* non-crystalline In–Ga–Zn oxide with [In]:[Ga]:[Zn] = 3:1:1, In atom (bonded to 5 O and 1 H; to 6 O without the defect; 2.01 Å from the defect) at an O vacancy holding one H (charge -1; as H on metal; the missing O was bonded to 2 In and 1 Zn; nearest metals In at 1.6 Å, In at 2.1 Å, In at 2.2 Å, Zn at 2.6 Å and Zn at 3.1 Å): r2SCAN (remark: such values missed their lab check, which had only other elements; a learned potential made the glass; it may ionize in a larger cell; metals trap two of the electrons, and in HSE06 such forms are almost never as stable as charge +1) ¹¹⁵In nuclear quadrupole coupling constant (C_Q) -172 MHz, EFG asymmetry parameter η 0.59
* iPrOH adsorbed on bare Mo(110), undissociated, 0.89 molecules/nm²: r²SCAN+rVV10 shortest bond from adsorbate O to surface Mo 2.35 Å, largest change in carbon-oxygen bond length on adsorption 0.058 Å, largest change in oxygen-hydrogen bond length on adsorption 0.013 Å, largest adsorption-induced change in C-C bond length -0.012 Å